Calculated properties

compound, space group, case, method, remark, result
diffusion of the pair of substitutional P and a vacancy on Ni sites along the Σ9 (221)[1-10] symmetric tilt grain boundary in CsCl-type NiAl, -, -, r²SCAN, not checked against measurements; a path might leave an antisite behind; a lower path may exist, "migration energy along [11-4] 2.70 eV; lowest activation energy for migration along the boundary minus that in the bulk 0.17 eV; migration barrier in the easiest direction minus the bulk's, plus the segregation energy -1.75 eV"
hexagonal TaN, P-6m2, Na interstitial migration, r²SCAN, not checked against measurements, migration energy along [001] 2.92 eV; migration energy for three-dimensional diffusion 3.24 eV; dissolution energy of Na at the rate-limiting saddle point (reference: bulk sodium) 13.96 eV
Ta5N6, P63/mcm, Ag migration by the interstitial mechanism, HSE06 on r²SCAN geometries, "not checked against measurements; a lower path may be missing; may be a little too low, as the path may rely on the cell's periodic images; a hybrid on so coarse a k-mesh is unreliable in a metal", activation energy for migration within the (001) plane 3.82 eV
ZrC, Fm-3m, "Fe migration by the vacancy mechanism, on C's site, paired with a vacancy of C", RPBE on r²SCAN geometries, not checked against measurements; activation energies built on it missed their lab check, migration energy for three-dimensional diffusion 1.95 eV; energy of the highest solute–vacancy exchange transition state above the lowest-energy solute–vacancy pair 0.20 eV
cubic Ni3Si, Pm-3m, "vanadium diffusing by the vacancy mechanism, Ni-site substitutional–vacancy pair, vacancy also on the Ni site", optB86b-vdW on r²SCAN geometries, not checked against measurements; an upper bound; activation energies built on it missed their lab check, migration energy for three-dimensional diffusion 0.90 eV; energy of the highest solute–vacancy exchange transition state above the lowest-energy solute–vacancy pair 0.52 eV
hexagonal NbSi2, P6_222, "Li diffusing by the vacancy mechanism, Si-site substitutional–vacancy pair, vacancy also on the Si site", RPBE on r²SCAN geometries, not checked against measurements; activation energies built on it missed their lab check, migration energy along [001] 0.74 eV; upper-bound activation energy for migration in three dimensions 1.32 eV; energy of the highest solute–vacancy exchange transition state above the lowest-energy solute–vacancy pair 0.19 eV
trigonal Ta2C, P-3m1, Ru interstitial migration, HSE06 on r²SCAN geometries, not checked against measurements; a hybrid on so coarse a k-mesh is unreliable in a metal, activation energy for migration within the (001) plane 3.00 eV
Ru, P63/mmc, "Y migration by the vacancy mechanism, on Ru's site, paired with a vacancy of Ru", optB86b-vdW on r²SCAN geometries, not checked against measurements, activation energy for migration within the (001) plane 2.31 eV; upper-bound activation energy for migration in three dimensions 2.31 eV; binding energy of the solute–vacancy pair (positive values mean binding) 0.90 eV